According to hybrid DFT (HSE06), Cr_{Si} in β-N4Si3 (charge -2, spin 2, about Cs symmetry, nucleus: Cr with 4 N at 1.94 to 2.00 Å, part of the defect and with the most spin) (remark: transition-metal guests' couplings missed their lab check; the orbital term is left out, and may be large) has a principal ⁵³Cr hyperfine value (smallest in size) of 12.7 MHz, a principal ⁵³Cr hyperfine value (middle in size) of 22.7 MHz, a principal ⁵³Cr hyperfine value (largest in size) of 33.2 MHz and a core-polarization part of the isotropic ⁵³Cr hyperfine coupling of 47.6 MHz.
According to hybrid DFT (HSE06), B on Si's site next to interstitial Cr in diamond cubic Si (Fd-3m) (charge 0, spin 5/2, about C3v symmetry, nucleus: Cr with 1 B at 2.25 Å and 9 Si at 2.47 to 2.79 Å, part of the defect and with the most spin) (remark: transition-metal guests' couplings missed their lab check; the orbital term is left out, and may be large) has a principal ⁵³Cr hyperfine value (smallest in size) of 16.6 MHz, a principal ⁵³Cr hyperfine value (middle in size) of 16.6 MHz, a principal ⁵³Cr hyperfine value (largest in size) of 16.7 MHz and a core-polarization part of the isotropic ⁵³Cr hyperfine coupling of 41.4 MHz.
According to hybrid DFT (HSE06), Cr_{Si} in alpha-quartz O2Si (charge 0, spin 1, about C2 symmetry, nucleus: Cr with 4 O at 1.74 Å, part of the defect and with the most spin) (remark: transition-metal guests' couplings missed their lab check; the orbital term is left out, and may be large) has a principal ⁵³Cr hyperfine value (smallest in size) of 25.1 MHz, a principal ⁵³Cr hyperfine value (middle in size) of 26.1 MHz, a principal ⁵³Cr hyperfine value (largest in size) of 26.2 MHz and a core-polarization part of the isotropic ⁵³Cr hyperfine coupling of 50.0 MHz.
According to hybrid DFT (HSE06), Cr_{Hf} in monoclinic HfO2 (charge 0, spin 1, about C1 symmetry, nucleus: Cr with 6 O at 1.80 to 2.28 Å, part of the defect and with the most spin) (remark: transition-metal guests' couplings missed their lab check; the orbital term is left out, and may be large) has a principal ⁵³Cr hyperfine value (smallest in size) of 4.32 MHz, a principal ⁵³Cr hyperfine value (middle in size) of 40.7 MHz, a principal ⁵³Cr hyperfine value (largest in size) of 43.5 MHz and a core-polarization part of the isotropic ⁵³Cr hyperfine coupling of 59.2 MHz.